InGaAs2 [P3m1]; MACE-MPA-0+D3(BJ) (machine-learned potential); formation energy from the elements -0.22 eV atom⁻¹
AgLuK₂I₆ [Fm3̄m, no. 225]; PET-OMat-S (machine-learned potential); formation energy from the elements -1.25 eV atom⁻¹